DFT results

H at an interstitial site paired with H at an interstitial site in zircon (ZrSiO₄) (charge 0, C2 symmetry, local vibrational mode: the highest of 2, mainly a stretch of H-H) was studied in HSE06 at r2SCAN's lattice, where its vibrational frequency in the harmonic approximation equals 4436 cm^-1.
Within HSE06 on r2SCAN geometries, a Zn atom (bonded to 3 O and 1 H; to 4 O without the defect; 1.87 Å from the defect) at an O vacancy holding one H (charge +1; as H on metal; the missing O was bonded to 1 Ga and 2 Zn; nearest metals Ga at 1.9 Å, Zn at 1.9 Å, Zn at 2.5 Å, Ga at 3.3 Å and Zn at 3.4 Å) in amorphous indium gallium zinc oxide with an atomic ratio of In:Ga:Zn = 1:1:2 (remark: such values missed their lab check; a learned potential made the glass; the sign means little, as η is near 1) is found to have a C_Q (e²qQ/h) of ⁶⁷Zn of 27.8 MHz.
Within r2SCAN+rVV10, the reaction Mg-O-H* + Ti(OMe)4 → Mg-O-Ti(OMe)3* + MeOH (next cycle's ligand exchange; following O-H* + MgCp2 → O-Mg(C5H5)* + CpH and then O-Mg(C5H5)* + H2O → O-Mg(OH)* + CpH; the grafted Mg is bonded to two O and one OH of the surface) on OH-terminated α-cristobalite SiO₂(101) with 4.9 OH nm⁻² as single silanols (cell area 1.63 nm²) (remark: the starting surface has a lower form) is found to have a highest occupied orbital energy E_HOMO of the unreacted slab (vacuum level at zero) of -7.20 eV, a slab ε_LUMO referenced to the vacuum level (before reaction) of -1.58 eV and a change in outward dipole moment per cell from the initial surface to the transition state of 0.76 e Å.
a near-interface O vacancy in interface model 3 of SiO₂ on Si(001) (0.1 Å into the amorphous SiO2 from interface 1, total charge 0, reaction: Si-Si + NH3 → Si-NH2 + H-Si) was studied in HISS (remark: one path at one site in one model; the bonds that change differ from those named; may include a change elsewhere in the stack; not checked against measurements), where its ΔE‡ (forward) equals 1.69 eV, its backward barrier equals 2.16 eV and its reaction energy equals -0.47 eV.